DFT results

| formula | symmetry | method | remark | energy relative to the composition-weighted average of TiZn and HfZn in their P4/mmm forms [meV/atom] |
|---|---|---|---|---|
| tetragonal ordered Hf0.5Ti0.5Zn | P4/mmm | r2SCAN | doubtful: the cell and its end members may not have kept one structure | 52.57 |